Simulation summary

[a mean-field microkinetic model on optB88-vdW//rev-vdW-DF2 (worse than guessing on published processes)] thermal ALD of Rh on Rh(111) from RhH(PF3)4, then O3, then H2, doses: 10 Pa for 2 s then 100 Pa for 10 s then 100 Pa for 10 s, with 5 s purges (remark: this model missed its lab check; unlimited, CVD-like growth from an endless supply of gas; not yet steady): net areal density of Rh atoms added per cycle at 100 °C = 3.6 atoms/nm²